amorphous Si3N4 with 4.3 F and 4.3 NH per nm², band of the antisymmetric Si-N stretch of NH bonded to two Si (mixed with the bend of NH bonded to two Si; one mode per cell), 1.2 nm² supercell; rev-vdW-DF2 (remark: such values missed their lab check in r2SCAN+rVV10; one small patch, and a learned potential made the glass); harmonic vibrational wavenumber ν̃: 934 1/cm
InGaZnO₄ in a low-density amorphous state at 4.75 g/cm³, Zn atom (bonded to 4 O; 3.69 Å from the defect) at an O vacancy holding two H (charge +2; as one H on metal and a hydroxyl; the missing O was bonded to 1 In and 3 Zn; nearest metals Zn at 1.9 Å, In at 1.9 Å, Zn at 2.0 Å, Zn at 3.1 Å and Zn at 3.2 Å); DFT-r2SCAN (remark: such values missed their lab check; a learned potential made the glass); ⁶⁷Zn quadrupolar coupling constant C_Q: 38.4 MHz; η_Q: 0.41
SnO2 (P42/mnm) with Bi on 4.17% of the Sn sites (1.1×10²¹ cm⁻³), periodic array of neutral dopants, at the undoped r2SCAN lattice, no spin-orbit coupling; LAK on r2SCAN geometries (remark: not checked against measurements; its carriers are neither clearly free nor bound); calculated mean energy of the minority-spin Bi s level in the gap (above the valence band edge): 2.15 eV; calculated bottom of the minority-spin Bi s level in the gap (above the valence band edge): 2.03 eV; calculated top of the minority-spin Bi s level in the gap (above the valence band edge): 2.24 eV; filling of the minority-spin Bi s level in the gap: 0.0 %; share on Bi of the minority-spin Bi s level in the gap: 31 %
wurtzite AlN with Mg on 16.7% of the cation sites and Zr on 16.7% of the cation sites, (0001) film at -3% biaxial strain, one quasi-random Al32Mg8Zr8N48 cell, single domain; DFT (LDA) (remark: the same calculation in r2SCAN+rVV10 missed its lab check); piezoelectric modulus d33,f of a laterally clamped film along the surface normal: 5.87 pm/V
free-standing slab model of the anatase (I41/amd) TiO₂ (100) surface containing 8 cation layers, 2×1 slab, coverage of 2 NH₃ per 72 Å² on each face; r2SCAN+rVV10 (remark: not checked against measurements; sensitive to the arrangement of H; the k-mesh can miss a band edge); E_vac − E_CBM(bulk) averaged over both faces: 3.60 eV
amorphous SiO2 with 4.1 OH per nm², reaction OH* + HexSH → C6H13S* + H2O (HexSH = hexanethiol), 1.45 nm² cell, gas at 10 Pa; transition-state theory on optB88-vdW//r2SCAN+rVV10 (remark: r2SCAN+rVV10 missed its lab check on sticking probabilities; one patch of a glass that a learned potential made; the slab has a lower form); Arrhenius activation energy for reaction from the adsorbed state (250 °C): 1.55 eV; lg(k/s⁻¹) for the reaction starting from the adsorbed state, 250 °C: -2.6; log10 of the reverse rate constant in s⁻¹ at 250 °C: 6.0; log10 of the reaction probability per surface collision at 250 °C: -9.2
freestanding (100)-oriented tetragonal ZrO₂ (P42/nmc) thin film with a thickness of 8 cation layers, 1 oxygen per 37 Å² of each face exchanged for 2 fluorine apiece, indices for lattice parameters 3.6, 3.6 and 5.2 Å; r2SCAN+rVV10 (remark: not checked against measurements; it may have no barrier to the lower form; rough, as the bare film leaves this phase; only metastable); energy of the exchange reaction between the bare film and HF, evolving H₂O, per O replaced by 2 F (negative if exothermic): -2.457 eV
a Ge dangling bond (backed by two Ge and one O) near the interface of Al2O3 on Ge(001), 0.3 Å into the Ge from interface 2, the lower (001) face of Ge against Al2O3, total charge +1, reaction: Ge-H + H on an anion → bare Ge + H2; r2SCAN + transition-state theory with a kT/h prefactor (remark: one path at one site in one model; not checked against measurements); order of magnitude, log10(k/s⁻¹), of the forward rate with zero-point vibrational energy correction at 125 °C: -1.5; order of magnitude, log10(k/s⁻¹), of the forward rate with zero-point vibrational energy correction at 400 °C: 4.6; base-10 logarithm of the reverse rate constant (s⁻¹) including zero-point energy at 125 °C: 10.7; base-10 logarithm of the reverse rate constant (s⁻¹) including zero-point energy at 400 °C: 11.8